DFT results

crystal, case, theory, remark, result
Pca2_1 HfO2 (001) slab in vacuum (6 cation layers), "polar c axis, 2 HCl adsorbed on each surface per 26 Å² cell, surfaces labeled by the as-cut polarization", one-shot HSE06 on r2SCAN+rVV10 orbitals and geometries, "not checked against measurements; the film left that phase as it relaxed, and what it became depends on the search; rough, as the bare film leaves this phase", total-energy change on adsorption per HCl added to the pristine slab (negative if stabilizing) -1.165 eV
Pca2_1 Hf0.5Zr0.5O2 (011) slab in vacuum (12 cation layers), "polar axis [001], Hf planes alternating with Zr planes, 1×2 cell, 1 × (O²⁻ adsorbed on the + face, O²⁻ removed from the − face) per 75 Å² cell", r2SCAN on r2SCAN+rVV10 geometries, "not checked against measurements; rough, as the bare film leaves this phase", "reaction energy ΔEr for placing charges on the bare slab's two surfaces (per pair, exothermic if negative) 1.297 eV"
Pca2_1 ZrO2 (011) slab in vacuum (4 cation layers), "polar c axis, 38 Å² surface cell with 3 H2O adsorbed per face and 1 H⁺ moved from the P+ face to the P− face", r2SCAN on r2SCAN+rVV10 geometries, "not checked against measurements; rough, as the bare film leaves this phase", reaction energy per cell of the bare film taking up H2O (negative when exothermic) -6.368 eV